Relaxed structures from a DFT study of the reaction Ge-H* + Ti(NMe2)4 → Ge-Ti(NMe2)3* + HNMe2 (ligand exchange on a hydrogen-ended surface) on Ge(111), with one H on each top Ge atom

They can include metastable forms and reference structures, such as a clean host or a free molecule. Learned potentials proposed many of the starting structures, and made any amorphous part.

A slab (C8Ge54H42N4Ti), relaxed in r2SCAN+rVV10 with the first 27 atoms held:
109
Lattice="11.9997 0 0 -5.9999 10.3921 0 0 0 30" pbc="T T F"
H 0 0 6
H 4 0 6
H 8 0 6
H -2 3.464 6
H 2 3.464 6
H 6 3.464 6
H -4 6.928 6
H 0 6.928 6
H 4 6.928 6
Ge 0 0 7.541
Ge 4 0 7.541
Ge 8 0 7.541
Ge -2 3.464 7.541
Ge 2 3.464 7.541
Ge 6 3.464 7.541
Ge -4 6.928 7.541
Ge 0 6.928 7.541
Ge 4 6.928 7.541
Ge 0 2.309 8.358
Ge 4 2.309 8.358
Ge 8 2.309 8.358
Ge -2 5.773 8.358
Ge 2 5.773 8.358
Ge 6 5.773 8.358
Ge -4 9.237 8.358
Ge 0 9.237 8.358
Ge 4 9.237 8.358
Ge 0.001 2.31 10.794
Ge 4.001 2.31 10.793
Ge 8.005 2.31 10.792
Ge -2 5.771 10.796
Ge 2.002 5.77 10.795
Ge 6.001 5.775 10.797
Ge -3.999 9.235 10.796
Ge 0.004 9.233 10.788
Ge 4.008 9.233 10.795
Ge 6.006 1.149 11.591
Ge 2.002 1.154 11.607
Ge 10.004 1.15 11.608
Ge 0.003 4.617 11.617
Ge 4.004 4.618 11.617
Ge 8 4.617 11.615
Ge -1.994 8.081 11.605
Ge 2.007 8.081 11.604
Ge 6.007 8.079 11.631
Ge 6.008 1.146 14.021
Ge 10.005 1.15 14.046
Ge 2.004 1.155 14.045
Ge -1.992 8.081 14.042
Ge 2.009 8.08 14.041
Ge 0.002 4.618 14.059
Ge 4.005 4.615 14.061
Ge 7.999 4.617 14.057
Ge 6.015 8.076 14.082
Ge 0.008 0.003 14.84
Ge 4.011 0.002 14.811
Ge 6.003 3.441 14.824
Ge 2.004 3.46 14.839
Ge 9.999 3.458 14.826
Ge 0.01 6.932 14.828
Ge 4.002 6.926 14.844
Ge 2.004 10.387 14.824
Ge -3.973 6.922 14.852
H 0.01 0.032 16.382
H 4.028 0.029 16.351
H 5.994 3.369 16.362
H 9.987 3.448 16.365
H 2.007 3.451 16.382
H -3.895 6.911 16.392
H 0.019 6.947 16.368
H 3.965 6.93 16.386
H 1.992 10.39 16.367
H 6.232 5.741 17.142
H 6.344 8.147 17.56
H -0.534 4.513 17.818
H -2.292 7.983 17.757
C 6.428 5.567 18.213
H 6.973 4.623 18.293
H -0.822 8.731 18.4
H 9.466 3.042 18.494
H -2.363 9.609 18.452
C 6.508 7.919 18.626
C -1.905 8.615 18.566
H 5.446 5.44 18.697
H -0.357 6.067 18.654
C -0.682 5.033 18.777
N 7.178 6.65 18.796
H 5.517 7.921 19.106
H -4.904 8.731 19.059
N -2.059 4.982 19.208
C 9.482 3.627 19.426
H -0.013 4.55 19.508
H 8.47 3.62 19.842
Ti -3.192 6.417 19.798
N -2.199 8.037 19.858
H 10.133 3.093 20.136
H -0.638 8.981 20.916
H -2.18 9.85 20.938
C -1.729 8.845 20.955
H 6.335 6.75 21.499
N 8.295 6.025 21.596
H -1.983 8.375 21.905
H -1.825 5.19 22.013
C 7.013 6.277 22.21
C -2.781 5.382 22.506
H 6.544 5.345 22.562
H 8.824 4.421 22.871
H 7.109 6.938 23.084
H -2.586 6.007 23.389

A slab (C8Ge54H42N4Ti), relaxed in r2SCAN+rVV10 with the first 27 atoms held:
109
Lattice="11.9997 0 0 -5.9999 10.3921 0 0 0 30" pbc="T T F"
H 0 0 6
H 4 0 6
H 8 0 6
H -2 3.464 6
H 2 3.464 6
H 6 3.464 6
H -4 6.928 6
H 0 6.928 6
H 4 6.928 6
Ge 0 0 7.541
Ge 4 0 7.541
Ge 8 0 7.541
Ge -2 3.464 7.541
Ge 2 3.464 7.541
Ge 6 3.464 7.541
Ge -4 6.928 7.541
Ge 0 6.928 7.541
Ge 4 6.928 7.541
Ge 0 2.309 8.358
Ge 4 2.309 8.358
Ge 8 2.309 8.358
Ge -2 5.773 8.358
Ge 2 5.773 8.358
Ge 6 5.773 8.358
Ge -4 9.237 8.358
Ge 0 9.237 8.358
Ge 4 9.237 8.358
Ge 0.002 2.309 10.792
Ge 4.002 2.307 10.791
Ge 8 2.313 10.793
Ge -1.999 5.775 10.799
Ge 1.999 5.769 10.792
Ge 6.003 5.774 10.798
Ge -3.997 9.232 10.799
Ge -0.002 9.235 10.792
Ge 4.009 9.234 10.789
Ge 2.003 1.152 11.605
Ge 6.004 1.151 11.603
Ge 10.001 1.151 11.595
Ge 0.001 4.616 11.617
Ge 4.003 4.615 11.604
Ge 8.004 4.62 11.624
Ge -1.996 8.081 11.631
Ge 2.006 8.084 11.588
Ge 6.005 8.08 11.629
Ge 6.005 1.149 14.039
Ge 10 1.148 14.027
Ge 2.004 1.153 14.041
Ge 4.001 4.613 14.041
Ge 2.01 8.082 14.016
Ge 0.002 4.613 14.06
Ge 8.004 4.619 14.071
Ge -1.991 8.079 14.082
Ge 6.005 8.078 14.078
Ge 0.001 0.01 14.825
Ge 4.005 0.008 14.835
Ge 10.004 3.444 14.833
Ge 2.007 3.457 14.832
Ge 5.999 3.455 14.825
Ge 0.032 6.926 14.826
Ge 3.991 6.919 14.823
Ge 2.007 10.383 14.818
Ge -3.993 6.925 14.87
H -0.006 0.056 16.365
H 4.007 0.054 16.376
H 5.977 3.429 16.366
H 10.005 3.385 16.373
H 2.017 3.452 16.375
H -3.998 6.927 16.415
H 0.125 6.937 16.361
H 3.926 6.897 16.362
H 2.013 10.374 16.361
H -1.806 5.611 17.289
H -1.945 8.106 17.27
H 5.822 8.262 17.371
H 7.282 5.176 17.944
H 5.516 6.781 18.292
C -1.701 5.677 18.385
C 5.667 7.858 18.385
C -1.839 8.067 18.366
H -4.769 10.078 18.489
H 7.52 3.564 18.626
H -0.621 5.702 18.597
H -0.766 8.177 18.59
H 5.911 4.31 18.658
C 6.987 4.516 18.77
H -2.112 4.764 18.82
H 4.727 8.294 18.76
H -2.358 8.937 18.777
N -2.37 6.84 18.91
N 6.778 8.153 19.255
C -5.037 9.575 19.433
H 6.045 10.056 19.804
N 7.295 5.117 20.048
Ti 8.031 6.871 19.965
H -4.242 9.774 20.157
H 7.536 3.315 21.117
H 5.907 4.004 21.183
C 6.976 4.261 21.164
H -1.383 7.478 21.544
N -3.463 7.464 21.704
H 7.227 4.756 22.102
H 6.488 7.604 22.145
C -2.161 7.729 22.264
H -2.049 8.789 22.541
C 7.459 7.795 22.612
H -4.515 8.856 22.904
H -1.988 7.14 23.177
H 7.511 7.2 23.535

A slab (C8Ge54H42N4Ti), relaxed in r2SCAN+rVV10 with the first 27 atoms held:
109
Lattice="11.9997 0 0 -5.9999 10.3921 0 0 0 30" pbc="T T F"
H 0 0 6
H 4 0 6
H 8 0 6
H -2 3.464 6
H 2 3.464 6
H 6 3.464 6
H -4 6.928 6
H 0 6.928 6
H 4 6.928 6
Ge 0 0 7.541
Ge 4 0 7.541
Ge 8 0 7.541
Ge -2 3.464 7.541
Ge 2 3.464 7.541
Ge 6 3.464 7.541
Ge -4 6.928 7.541
Ge 0 6.928 7.541
Ge 4 6.928 7.541
Ge 0 2.309 8.358
Ge 4 2.309 8.358
Ge 8 2.309 8.358
Ge -2 5.773 8.358
Ge 2 5.773 8.358
Ge 6 5.773 8.358
Ge -4 9.237 8.358
Ge 0 9.237 8.358
Ge 4 9.237 8.358
Ge 0.004 2.31 10.797
Ge 4.004 2.305 10.797
Ge 8.002 2.305 10.795
Ge -1.996 5.772 10.796
Ge 1.997 5.766 10.79
Ge 6.002 5.771 10.795
Ge -3.999 9.235 10.797
Ge -0.001 9.245 10.791
Ge 4.011 9.234 10.79
Ge 10.006 1.149 11.606
Ge 2.004 1.152 11.617
Ge 6.006 1.156 11.631
Ge 0.001 4.616 11.628
Ge 4 4.616 11.605
Ge 8.005 4.615 11.605
Ge -1.994 8.083 11.608
Ge 2.004 8.08 11.572
Ge 6.006 8.077 11.626
Ge 10.008 1.144 14.044
Ge 3.999 4.616 14.041
Ge 8.007 4.612 14.041
Ge -1.99 8.085 14.047
Ge 2.005 8.08 13.992
Ge 2.006 1.151 14.059
Ge 6.011 1.163 14.083
Ge -0.004 4.615 14.078
Ge 6.01 8.07 14.074
Ge 9.992 3.445 14.84
Ge 2.007 3.46 14.842
Ge 6.003 3.486 14.841
Ge -3.975 6.913 14.833
Ge 0.022 6.942 14.817
Ge 3.983 6.926 14.813
Ge -5.992 10.385 14.841
Ge -1.991 10.389 14.845
Ge 2.017 10.366 14.818
H 0.003 0.004 16.386
H 9.948 3.41 16.378
H 2.026 3.459 16.386
H 6.006 3.563 16.379
H -3.933 6.873 16.371
H 3.901 6.936 16.351
H 0.084 7.013 16.353
H 2.055 10.281 16.355
H -2 10.375 16.389
H 6.856 1.692 17.399
H -0.771 4.98 17.433
H 6.092 7.318 17.447
H -2.028 6.2 17.674
H 8.517 2.137 17.83
H 5.492 5.743 17.987
C 7.512 1.992 18.231
C -1.384 5.487 18.194
C 5.974 6.663 18.323
H -3.774 8.175 18.425
H 4.972 2.891 18.532
H -0.796 2.945 18.802
H -0.687 6.052 18.834
H 7.536 1.141 18.933
N 7.038 3.196 18.863
N -2.168 4.539 18.946
N 7.246 6.372 18.934
H 5.293 7.178 19.018
C -4.024 7.565 19.307
C 5.683 3.059 19.355
Ti 8.003 4.717 19.502
C -1.338 3.528 19.563
H -3.082 7.307 19.804
H 5.37 3.963 19.887
H -4.602 8.2 19.995
H 5.587 2.212 20.052
H 10.058 2.827 20.146
H -0.588 3.966 20.239
H 8.014 2.49 21.376
N 7.874 4.585 21.421
H 7.621 6.626 21.842
C 7.961 3.31 22.096
C 7.708 5.67 22.36
H 7.081 3.134 22.735
H 8.848 3.247 22.745
H 6.801 5.538 22.97
H 8.557 5.739 23.058

A slab (C6Ge54H35N3Ti), relaxed in r2SCAN+rVV10 with the first 27 atoms held:
99
Lattice="11.9997 0 0 -5.9999 10.3921 0 0 0 30" pbc="T T F"
H 0 0 6
H 4 0 6
H 8 0 6
H -2 3.464 6
H 2 3.464 6
H 6 3.464 6
H -4 6.928 6
H 0 6.928 6
H 4 6.928 6
Ge 0 0 7.541
Ge 4 0 7.541
Ge 8 0 7.541
Ge -2 3.464 7.541
Ge 2 3.464 7.541
Ge 6 3.464 7.541
Ge -4 6.928 7.541
Ge 0 6.928 7.541
Ge 4 6.928 7.541
Ge 0 2.309 8.358
Ge 4 2.309 8.358
Ge 8 2.309 8.358
Ge -2 5.773 8.358
Ge 2 5.773 8.358
Ge 6 5.773 8.358
Ge -4 9.237 8.358
Ge 0 9.237 8.358
Ge 4 9.237 8.358
Ge 0 2.307 10.785
Ge 4.004 2.307 10.785
Ge 7.998 2.324 10.798
Ge -2.01 5.774 10.801
Ge 2.002 5.775 10.785
Ge 6.01 5.78 10.801
Ge -3.993 9.225 10.801
Ge -0.01 9.224 10.798
Ge 4.019 9.231 10.798
Ge 6.006 1.144 11.589
Ge 2.004 1.152 11.583
Ge 9.996 1.154 11.59
Ge 0.002 4.617 11.584
Ge 4.004 4.618 11.584
Ge 2.01 8.086 11.59
Ge 7.998 4.628 11.66
Ge -2.004 8.07 11.661
Ge 6.017 8.078 11.66
Ge 5.998 1.139 14.02
Ge 2.004 1.158 14.012
Ge 9.999 1.164 14.022
Ge 0.01 4.615 14.013
Ge 4.001 4.612 14.012
Ge 2.021 8.079 14.022
Ge 7.993 4.685 14.126
Ge -2.051 8.035 14.127
Ge 6.074 8.052 14.126
Ge 0.003 0.017 14.796
Ge 5.989 3.445 14.796
Ge -1.989 3.472 14.805
Ge 2.006 3.461 14.8
Ge 0.028 6.918 14.798
Ge 4.016 6.914 14.805
Ge -2.007 10.386 14.804
Ge 2.007 10.389 14.807
Ge -3.992 6.922 15.176
H 3.971 0.107 16.345
H 0.016 0.164 16.334
H -1.877 3.437 16.346
H 5.858 3.377 16.334
H 2.009 3.459 16.347
H 0.153 6.834 16.335
H 3.933 6.834 16.346
H 2.008 10.388 16.355
H 8.381 3.435 17.611
H 4.799 8.342 17.613
H -1.157 8.987 17.61
H 7.014 4.541 17.653
H -1.43 7.251 17.658
H 6.439 8.977 17.657
Ti -3.991 6.922 17.896
C 7.889 4.204 18.219
C -1.577 8.179 18.221
C 5.71 8.385 18.222
N 8.779 5.314 18.497
N 6.23 7.059 18.497
N -2.985 8.395 18.496
H 3.092 0.1 18.636
H -1.445 4.198 18.644
H 4.377 6.076 18.646
H 7.531 3.733 19.146
H -0.992 8.108 19.148
H 5.481 8.928 19.15
C -2.04 4.915 19.224
C 5.296 6.235 19.225
C -3.23 9.619 19.219
H -4.288 9.729 19.449
H 5.732 5.263 19.454
H -1.415 5.776 19.454
H -2.316 4.429 20.17
H 5.013 6.715 20.171
H -2.671 9.627 20.164

A slab (C6Ge54H35N3Ti), relaxed in r2SCAN+rVV10 with the first 27 atoms held:
99
Lattice="11.9997 0 0 -5.9999 10.3921 0 0 0 30" pbc="T T F"
H 0 0 6
H 4 0 6
H 8 0 6
H -2 3.464 6
H 2 3.464 6
H 6 3.464 6
H -4 6.928 6
H 0 6.928 6
H 4 6.928 6
Ge 0 0 7.541
Ge 4 0 7.541
Ge 8 0 7.541
Ge -2 3.464 7.541
Ge 2 3.464 7.541
Ge 6 3.464 7.541
Ge -4 6.928 7.541
Ge 0 6.928 7.541
Ge 4 6.928 7.541
Ge 0 2.309 8.358
Ge 4 2.309 8.358
Ge 8 2.309 8.358
Ge -2 5.773 8.358
Ge 2 5.773 8.358
Ge 6 5.773 8.358
Ge -4 9.237 8.358
Ge 0 9.237 8.358
Ge 4 9.237 8.358
Ge 0 2.307 10.785
Ge 4.004 2.307 10.784
Ge 7.998 2.324 10.798
Ge -2.01 5.774 10.801
Ge 2.002 5.775 10.785
Ge 6.01 5.78 10.801
Ge -3.994 9.225 10.801
Ge -0.01 9.224 10.798
Ge 4.019 9.231 10.798
Ge 6.006 1.144 11.588
Ge 2.004 1.151 11.583
Ge 9.996 1.154 11.59
Ge 0.002 4.617 11.584
Ge 4.004 4.617 11.583
Ge 2.009 8.086 11.59
Ge 7.998 4.628 11.661
Ge -2.005 8.07 11.661
Ge 6.017 8.078 11.66
Ge 5.997 1.138 14.019
Ge 2.003 1.157 14.011
Ge 9.999 1.163 14.022
Ge 0.009 4.614 14.013
Ge 4 4.612 14.011
Ge 2.02 8.079 14.021
Ge 7.993 4.684 14.127
Ge -2.052 8.034 14.128
Ge 6.074 8.051 14.126
Ge 0.003 0.016 14.796
Ge 5.988 3.444 14.796
Ge -1.989 3.471 14.806
Ge 2.006 3.46 14.8
Ge 0.027 6.918 14.798
Ge 4.015 6.914 14.804
Ge -2.007 10.386 14.803
Ge 2.006 10.388 14.807
Ge -3.994 6.921 15.177
H 3.972 0.108 16.344
H 0.017 0.161 16.335
H -1.874 3.435 16.347
H 5.855 3.374 16.334
H 2.009 3.459 16.346
H 0.152 6.835 16.336
H 3.93 6.833 16.345
H 2.007 10.388 16.355
H 8.389 3.437 17.611
H 7.02 4.54 17.64
H 4.791 8.339 17.614
H -1.171 8.987 17.609
H -1.444 7.251 17.659
H 6.433 8.969 17.659
Ti 8 6.92 17.896
C 7.891 4.205 18.215
C -1.591 8.18 18.22
C 5.703 8.376 18.222
N 8.777 5.317 18.5
N 6.219 7.047 18.49
N -2.999 8.397 18.494
H 3.077 0.102 18.617
H -1.438 4.214 18.642
H 4.361 6.072 18.612
H 7.524 3.734 19.138
H -1.006 8.109 19.148
C -2.043 4.919 19.228
C 5.278 6.217 19.2
H 5.476 8.916 19.152
C -3.244 9.626 19.208
H 5.706 5.239 19.416
H -4.302 9.738 19.438
H -1.427 5.782 19.472
H -2.318 4.418 20.166
H 4.99 6.683 20.152
H -2.684 9.644 20.153

A slab (C6Ge54H35N3Ti), relaxed in r2SCAN+rVV10 with the first 27 atoms held:
99
Lattice="11.9997 0 0 -5.9999 10.3921 0 0 0 30" pbc="T T F"
H 0 0 6
H 4 0 6
H 8 0 6
H -2 3.464 6
H 2 3.464 6
H 6 3.464 6
H -4 6.928 6
H 0 6.928 6
H 4 6.928 6
Ge 0 0 7.541
Ge 4 0 7.541
Ge 8 0 7.541
Ge -2 3.464 7.541
Ge 2 3.464 7.541
Ge 6 3.464 7.541
Ge -4 6.928 7.541
Ge 0 6.928 7.541
Ge 4 6.928 7.541
Ge 0 2.309 8.358
Ge 4 2.309 8.358
Ge 8 2.309 8.358
Ge -2 5.773 8.358
Ge 2 5.773 8.358
Ge 6 5.773 8.358
Ge -4 9.237 8.358
Ge 0 9.237 8.358
Ge 4 9.237 8.358
Ge 0 2.306 10.785
Ge 4.005 2.306 10.784
Ge 7.999 2.323 10.798
Ge -2.009 5.774 10.801
Ge 2.002 5.774 10.785
Ge 6.011 5.779 10.801
Ge -3.993 9.224 10.801
Ge -0.009 9.223 10.798
Ge 4.02 9.23 10.798
Ge 6.007 1.144 11.589
Ge 2.005 1.151 11.584
Ge 9.997 1.153 11.591
Ge 0.003 4.616 11.584
Ge 4.005 4.617 11.583
Ge 2.01 8.086 11.59
Ge 7.999 4.627 11.66
Ge -2.004 8.069 11.661
Ge 6.018 8.077 11.66
Ge 5.999 1.137 14.019
Ge 2.005 1.156 14.012
Ge 10.001 1.162 14.022
Ge 0.011 4.613 14.012
Ge 4.001 4.611 14.011
Ge 2.021 8.078 14.022
Ge 7.995 4.683 14.127
Ge -2.051 8.034 14.128
Ge 6.076 8.05 14.127
Ge 0.005 0.014 14.798
Ge 5.99 3.443 14.795
Ge -1.987 3.47 14.806
Ge 2.007 3.459 14.8
Ge 0.029 6.917 14.797
Ge 4.017 6.913 14.804
Ge -2.006 10.385 14.804
Ge 2.008 10.387 14.807
Ge -3.991 6.92 15.178
H 3.972 0.106 16.345
H 0.018 0.159 16.336
H -1.873 3.435 16.346
H 5.858 3.376 16.333
H 2.01 3.458 16.346
H 0.153 6.834 16.335
H 3.933 6.832 16.345
H 2.009 10.386 16.355
H 8.407 3.428 17.619
H 7.027 4.518 17.648
H 4.792 8.337 17.614
H -1.172 8.99 17.61
H -1.436 7.252 17.666
H 6.43 8.975 17.674
Ti 8.003 6.917 17.899
C 7.902 4.193 18.222
C -1.587 8.182 18.224
C 5.701 8.373 18.227
N 8.779 5.313 18.503
N 6.22 7.045 18.488
N -2.995 8.393 18.501
H 3.068 0.099 18.628
H 4.365 6.062 18.604
H -1.426 4.226 18.652
H 7.542 3.721 19.147
C -2.039 4.926 19.235
C 5.28 6.208 19.193
H -1 8.117 19.151
H 5.465 8.903 19.161
C -3.245 9.62 19.218
H 5.711 5.231 19.406
H -1.431 5.796 19.479
H -4.302 9.724 19.454
H 4.99 6.67 20.147
H -2.313 4.425 20.173
H -2.68 9.638 20.16

A slab (C6Ge54H35N3Ti), relaxed in r2SCAN+rVV10 with the first 27 atoms held:
99
Lattice="11.9997 0 0 -5.9999 10.3921 0 0 0 30" pbc="T T F"
H 0 0 6
H 4 0 6
H 8 0 6
H -2 3.464 6
H 2 3.464 6
H 6 3.464 6
H -4 6.928 6
H 0 6.928 6
H 4 6.928 6
Ge 0 0 7.541
Ge 4 0 7.541
Ge 8 0 7.541
Ge -2 3.464 7.541
Ge 2 3.464 7.541
Ge 6 3.464 7.541
Ge -4 6.928 7.541
Ge 0 6.928 7.541
Ge 4 6.928 7.541
Ge 0 2.309 8.358
Ge 4 2.309 8.358
Ge 8 2.309 8.358
Ge -2 5.773 8.358
Ge 2 5.773 8.358
Ge 6 5.773 8.358
Ge -4 9.237 8.358
Ge 0 9.237 8.358
Ge 4 9.237 8.358
Ge -0.001 2.307 10.785
Ge 4.004 2.307 10.785
Ge 7.998 2.324 10.799
Ge -2.01 5.775 10.801
Ge 2.002 5.775 10.785
Ge 6.01 5.78 10.801
Ge -3.994 9.225 10.801
Ge -0.01 9.224 10.799
Ge 4.019 9.23 10.799
Ge 6.006 1.145 11.589
Ge 2.004 1.152 11.583
Ge 9.996 1.153 11.59
Ge 0.002 4.617 11.583
Ge 4.004 4.617 11.583
Ge 2.009 8.086 11.59
Ge 7.999 4.628 11.661
Ge -2.004 8.07 11.66
Ge 6.018 8.078 11.66
Ge 5.998 1.14 14.02
Ge 2.002 1.158 14.011
Ge 10 1.163 14.022
Ge 0.009 4.616 14.012
Ge 4 4.612 14.011
Ge 2.019 8.079 14.022
Ge 7.994 4.686 14.128
Ge -2.052 8.036 14.127
Ge 6.074 8.051 14.127
Ge 0.003 0.015 14.798
Ge 5.989 3.446 14.796
Ge -1.988 3.471 14.802
Ge 2.005 3.461 14.799
Ge 0.025 6.918 14.798
Ge 4.015 6.914 14.803
Ge -2.007 10.388 14.801
Ge 2.007 10.389 14.807
Ge -3.992 6.923 15.178
H 3.971 0.112 16.341
H 0.017 0.159 16.337
H -1.872 3.434 16.343
H 5.859 3.38 16.335
H 2.007 3.461 16.345
H 0.146 6.834 16.336
H 3.928 6.832 16.343
H 2.008 10.388 16.355
H 8.419 3.437 17.613
H 4.782 8.317 17.615
H -1.175 9.022 17.621
H 7.042 4.53 17.656
H -1.428 7.283 17.673
H 6.415 8.965 17.674
Ti -3.992 6.923 17.895
C 7.923 4.203 18.22
C -1.594 8.211 18.229
C 5.691 8.357 18.227
N 8.805 5.324 18.485
N 6.22 7.03 18.479
N -3.008 8.416 18.483
H 3.041 0.123 18.577
H -1.403 4.229 18.592
H 4.373 6.032 18.571
H 7.574 3.735 19.151
C -1.997 4.933 19.189
C 5.28 6.182 19.171
H -1.022 8.152 19.166
H 5.454 8.881 19.164
C -3.272 9.652 19.179
H 5.716 5.208 19.385
H -1.378 5.799 19.417
H -4.332 9.754 19.403
H -2.25 4.435 20.134
H 4.975 6.637 20.123
H -2.716 9.69 20.126

A slab (C6Ge54H35N3Ti), relaxed in r2SCAN+rVV10 with the first 27 atoms held:
99
Lattice="11.9997 0 0 -5.9999 10.3921 0 0 0 27.5" pbc="T T F"
H 0 0 6
H 4 0 6
H 8 0 6
H -2 3.464 6
H 2 3.464 6
H 6 3.464 6
H -4 6.928 6
H 0 6.928 6
H 4 6.928 6
Ge 0 0 7.541
Ge 4 0 7.541
Ge 8 0 7.541
Ge -2 3.464 7.541
Ge 2 3.464 7.541
Ge 6 3.464 7.541
Ge -4 6.928 7.541
Ge 0 6.928 7.541
Ge 4 6.928 7.541
Ge 0 2.309 8.358
Ge 4 2.309 8.358
Ge 8 2.309 8.358
Ge -2 5.773 8.358
Ge 2 5.773 8.358
Ge 6 5.773 8.358
Ge -4 9.237 8.358
Ge 0 9.237 8.358
Ge 4 9.237 8.358
Ge 0 2.307 10.785
Ge 4.004 2.307 10.785
Ge 7.998 2.324 10.798
Ge -2.01 5.774 10.801
Ge 2.002 5.775 10.785
Ge 6.01 5.78 10.801
Ge -3.993 9.225 10.801
Ge -0.01 9.224 10.798
Ge 4.019 9.231 10.798
Ge 6.006 1.144 11.589
Ge 2.004 1.152 11.583
Ge 9.996 1.154 11.59
Ge 0.002 4.617 11.584
Ge 4.004 4.618 11.584
Ge 2.01 8.086 11.59
Ge 7.998 4.628 11.66
Ge -2.004 8.07 11.661
Ge 6.017 8.078 11.66
Ge 5.998 1.138 14.02
Ge 2.004 1.158 14.012
Ge 9.999 1.164 14.022
Ge 0.01 4.615 14.013
Ge 4.001 4.612 14.012
Ge 2.021 8.079 14.022
Ge 7.993 4.685 14.126
Ge -2.051 8.035 14.127
Ge 6.074 8.052 14.126
Ge 0.003 0.017 14.796
Ge 5.989 3.445 14.796
Ge -1.99 3.472 14.805
Ge 2.006 3.461 14.8
Ge 0.028 6.918 14.798
Ge 4.016 6.914 14.805
Ge -2.007 10.386 14.804
Ge 2.007 10.389 14.807
Ge -3.992 6.922 15.177
H 3.971 0.107 16.345
H 0.016 0.164 16.334
H -1.877 3.437 16.346
H 5.858 3.377 16.334
H 2.009 3.459 16.347
H 0.153 6.834 16.335
H 3.933 6.834 16.346
H 2.008 10.388 16.355
H 8.38 3.435 17.611
H 4.799 8.343 17.613
H -1.157 8.987 17.61
H 7.013 4.541 17.654
H -1.43 7.25 17.659
H 6.439 8.978 17.658
Ti -3.991 6.922 17.897
C 7.888 4.204 18.22
C -1.577 8.179 18.221
C 5.711 8.385 18.222
N 8.779 5.314 18.497
N 6.23 7.06 18.497
N -2.984 8.395 18.496
H 3.093 0.099 18.636
H -1.446 4.197 18.645
H 4.377 6.077 18.647
H 7.53 3.733 19.146
H -0.992 8.107 19.148
H 5.481 8.928 19.15
C -2.041 4.915 19.225
C 5.296 6.236 19.225
C -3.229 9.618 19.219
H -4.287 9.729 19.45
H 5.731 5.264 19.454
H -1.416 5.776 19.455
H -2.317 4.429 20.171
H 5.013 6.716 20.171
H -2.67 9.627 20.165

A slab (C6Ge54H35N3Ti), relaxed in r2SCAN+rVV10 with the first 27 atoms held:
99
Lattice="11.9997 0 0 -5.9999 10.3921 0 0 0 27.5" pbc="T T F"
H 0 0 6
H 4 0 6
H 8 0 6
H -2 3.464 6
H 2 3.464 6
H 6 3.464 6
H -4 6.928 6
H 0 6.928 6
H 4 6.928 6
Ge 0 0 7.541
Ge 4 0 7.541
Ge 8 0 7.541
Ge -2 3.464 7.541
Ge 2 3.464 7.541
Ge 6 3.464 7.541
Ge -4 6.928 7.541
Ge 0 6.928 7.541
Ge 4 6.928 7.541
Ge 0 2.309 8.358
Ge 4 2.309 8.358
Ge 8 2.309 8.358
Ge -2 5.773 8.358
Ge 2 5.773 8.358
Ge 6 5.773 8.358
Ge -4 9.237 8.358
Ge 0 9.237 8.358
Ge 4 9.237 8.358
Ge -0.001 2.307 10.785
Ge 4.004 2.307 10.784
Ge 7.998 2.324 10.798
Ge -2.01 5.774 10.801
Ge 2.001 5.775 10.785
Ge 6.01 5.78 10.801
Ge -3.994 9.225 10.801
Ge -0.01 9.224 10.798
Ge 4.019 9.231 10.798
Ge 6.006 1.144 11.589
Ge 2.004 1.152 11.583
Ge 9.996 1.154 11.59
Ge 0.002 4.617 11.584
Ge 4.004 4.618 11.583
Ge 2.009 8.086 11.59
Ge 7.998 4.628 11.661
Ge -2.005 8.07 11.661
Ge 6.017 8.078 11.66
Ge 5.997 1.138 14.019
Ge 2.003 1.157 14.011
Ge 9.999 1.163 14.022
Ge 0.009 4.615 14.013
Ge 4 4.612 14.011
Ge 2.019 8.079 14.022
Ge 7.993 4.685 14.128
Ge -2.053 8.034 14.128
Ge 6.074 8.051 14.127
Ge 0.003 0.016 14.796
Ge 5.988 3.444 14.796
Ge -1.989 3.471 14.806
Ge 2.006 3.46 14.8
Ge 0.027 6.918 14.798
Ge 4.015 6.914 14.805
Ge -2.008 10.386 14.803
Ge 2.006 10.388 14.807
Ge -3.994 6.922 15.178
H 3.971 0.108 16.344
H 0.017 0.161 16.335
H -1.874 3.435 16.346
H 5.855 3.375 16.334
H 2.009 3.458 16.346
H 0.152 6.835 16.336
H 3.93 6.833 16.345
H 2.007 10.388 16.355
H 8.39 3.439 17.609
H 7.022 4.543 17.637
H 4.791 8.338 17.617
H -1.17 8.99 17.611
H -1.444 7.253 17.659
H 6.432 8.969 17.66
Ti 8.001 6.922 17.897
C 7.892 4.207 18.212
C -1.591 8.181 18.221
C 5.703 8.376 18.224
N 8.778 5.318 18.499
N 6.22 7.047 18.492
N -2.998 8.398 18.497
H 3.078 0.103 18.624
H -1.438 4.214 18.644
H 4.362 6.073 18.617
H 7.523 3.736 19.134
H -1.005 8.109 19.149
C -2.043 4.92 19.229
C 5.279 6.216 19.203
H 5.477 8.916 19.155
C -3.243 9.626 19.213
H 5.707 5.239 19.417
H -4.301 9.737 19.443
H -1.427 5.783 19.473
H -2.32 4.42 20.167
H 4.994 6.682 20.156
H -2.683 9.642 20.158
